Calculated properties

At the DFT (r2SCAN) level, MgZn2As2 (space group P-3m1) (on the lattice of MgZn2P2) shows a ⟨d<sub>NN</sub>⟩ of 2.500 Å and a ⟨d<sub>NN</sub>⟩ (As site, 7-fold coordination) of 2.577 Å.

At the r2SCAN+D3(BJ) level, Re4S3Se5 (space group P3m1) shows a ⟨d<sub>NN</sub>⟩ of 2.444 Å and a ⟨d<sub>NN</sub>⟩ (Re site, 6-fold coordination) of 2.463 Å.

According to DFT (r2SCAN), Zr<sub>2</sub>RuHg (space group No. 123) (on the lattice of Zr2RuZn) has a ⟨d<sub>NN</sub>⟩ of 2.815 Å and a ⟨d<sub>NN</sub>⟩ (Hg site, 8-fold coordination) of 2.933 Å.

At the DFT-PBEsol level, MnRuP<sub>4</sub> (space group No. 10) (on the lattice of MnRuAs4) shows a ⟨d<sub>NN</sub>⟩ of 2.391 Å and a ⟨d<sub>NN</sub>⟩ (P site, 4-fold coordination) of 2.426 Å.

According to DFT (r2SCAN), BaVNiAs<sub>2</sub> (space group No. 119) (on the lattice of BaVNiP2) has a ⟨d<sub>NN</sub>⟩ of 2.567 Å and a ⟨d<sub>NN</sub>⟩ (As site, 4-fold coordination) of 2.380 Å.

At the DFT-PBEsol level, TiMnGa (space group No. 107) (on the lattice of VMnGa) shows a ⟨d<sub>NN</sub>⟩ of 2.453 Å and a ⟨d<sub>NN</sub>⟩ (Ti site, 14-fold coordination) of 2.693 Å.

At the DFT (r2SCAN) level, KGeAs (space group No. 186) (on the lattice of KGeP) shows a ⟨d<sub>NN</sub>⟩ of 2.738 Å and a ⟨d<sub>NN</sub>⟩ (As site, 3-fold coordination) of 2.483 Å.

At the r2SCAN+D3(BJ) level, t-Se (-3% biaxial strain in the (0001) plane, other dimensions held) (remark: doubtful: two programs disagree under rev-vdW-DF2) shows a ⟨d<sub>NN</sub>⟩ of 2.390 Å, a minimum distance from Se to its nearest neighbors of 2.390 Å and a distance from Se to its farthest first-shell neighbor of 2.390 Å.

According to DFT (r2SCAN), Ba<sub>2</sub>MgWO<sub>6</sub> (space group No. 225) (on the lattice of Ba2CdWO6) has a ⟨d<sub>NN</sub>⟩ of 2.182 Å and a ⟨d<sub>NN</sub>⟩ (Mg site, 6-fold coordination) of 2.228 Å.

At the r2SCAN+D3(BJ) level, ordered Hf<sub>0.5</sub>Zr<sub>0.5</sub>S<sub>2</sub> (space group No. 164) (+2.25% biaxial strain in the (0001) plane, other dimensions held) shows a ⟨d<sub>NN</sub>⟩ of 2.568 Å, a minimum distance from S to its nearest neighbors of 2.559 Å and a distance from S to its farthest first-shell neighbor of 2.576 Å.

At the DFT (r2SCAN) level, TaV<sub>2</sub>N<sub>3</sub> (space group No. 155) (on the lattice of TaW2N3) shows a ⟨d<sub>NN</sub>⟩ of 2.190 Å and a ⟨d<sub>NN</sub>⟩ (V site, 6-fold coordination) of 2.201 Å.

According to DFT (r2SCAN), YGe<sub>2</sub>TaO<sub>8</sub> (space group No. 119) (on the lattice of ScGe2TaO8) has a ⟨d<sub>NN</sub>⟩ of 1.784 Å and a ⟨d<sub>NN</sub>⟩ (Y site, 8-fold coordination) of 2.258 Å.

At the DFT (r2SCAN) level, Pb<sub>3</sub>Se<sub>2</sub>Te (space group No. 44) (on the lattice of Hg3Se2Te) shows a ⟨d<sub>NN</sub>⟩ of 2.856 Å and a ⟨d<sub>NN</sub>⟩ (Pb site, 4-fold coordination) of 2.975 Å.

According to DFT (r2SCAN), Ag<sub>2</sub>Cu<sub>3</sub>Al<sub>3</sub> (space group No. 155) (on the lattice of Ag2Zn3Al3) has a ⟨d<sub>NN</sub>⟩ of 2.602 Å and a ⟨d<sub>NN</sub>⟩ (Cu site, 14-fold coordination) of 2.982 Å.

At the DFT (r2SCAN) level, L12 AgCu<sub>3</sub> (space group No. 221) (on the lattice of PdCu3) shows a ⟨d<sub>NN</sub>⟩ of 2.597 Å and a ⟨d<sub>NN</sub>⟩ (Ag site, 12-fold coordination) of 2.597 Å.

According to DFT (r2SCAN), Lu2AlGaN4 (space group C2/m) (on the lattice of Sc2AlGaN4) has a ⟨d<sub>NN</sub>⟩ of 2.110 Å and a ⟨d<sub>NN</sub>⟩ (Lu site, 6-fold coordination) of 2.239 Å.

According to DFT (r2SCAN), LaCu<sub>3</sub> (space group No. 166) (on the lattice of SrCu3) has a ⟨d<sub>NN</sub>⟩ of 2.612 Å and a ⟨d<sub>NN</sub>⟩ (La site, 14-fold coordination) of 3.352 Å.

At the DFT (r2SCAN) level, BeCd<sub>3</sub>Se<sub>2</sub>Te<sub>2</sub> (space group No. 25) (on the lattice of BeMg3Se2Te2) shows a ⟨d<sub>NN</sub>⟩ of 2.559 Å and a ⟨d<sub>NN</sub>⟩ (Cd site, 4-fold coordination) of 2.682 Å.

At the DFT (r2SCAN) level, NbGe (space group No. 194) (on the lattice of HfGe) shows a ⟨d<sub>NN</sub>⟩ of 2.712 Å and a ⟨d<sub>NN</sub>⟩ (Nb site, 6-fold coordination) of 2.712 Å.

According to DFT (r2SCAN), Ca<sub>2</sub>RhLiN (space group No. 123) (on the lattice of Ca2RhAgN) has a ⟨d<sub>NN</sub>⟩ of 2.393 Å and a ⟨d<sub>NN</sub>⟩ (Li site, 22-fold coordination) of 3.600 Å.

At the DFT (r2SCAN) level, YIn<sub>2</sub>Ga<sub>2</sub>N<sub>5</sub> (space group No. 44) (on the lattice of ScIn2Ga2N5) shows a ⟨d<sub>NN</sub>⟩ of 2.031 Å and a ⟨d<sub>NN</sub>⟩ (Y site, 4-fold coordination) of 2.189 Å.

At the DFT-PBEsol level, MgCuTe<sub>2</sub> (space group No. 38) (on the lattice of MgAgTe2) shows a ⟨d<sub>NN</sub>⟩ of 2.742 Å and a ⟨d<sub>NN</sub>⟩ (Cu site, 7-fold coordination) of 2.915 Å.

According to DFT (r2SCAN), La<sub>2</sub>NiP<sub>2</sub> (space group No. 139) (+3% biaxial strain in the (100) plane, other dimensions held) has a ⟨d<sub>NN</sub>⟩ of 2.465 Å, a minimum distance from La to its nearest neighbors of 2.925 Å and a distance from La to its farthest first-shell neighbor of 3.030 Å.

According to DFT (r2SCAN), WMoVCrC2 (space group P4mm) (on the lattice of NbMoVCrC2) has a ⟨d<sub>NN</sub>⟩ of 2.047 Å and a ⟨d<sub>NN</sub>⟩ (W site, 5-fold coordination) of 2.201 Å.